First-principles data

At the HSE06 hybrid DFT level, the (010) surface plane of La2CuSi2 (C2/m) (6.3 Å film) shows an electronic density of states near the Fermi level (within about 0.2 eV) of 0.482 states/eV per atom.
At the r2SCAN+SOC level, the (10-11) surface plane of Ag5Cu4 (P-3m1) (9.5 Å film) shows an electronic density of states near the Fermi level (within about 0.2 eV) of 0.276 states/eV per atom.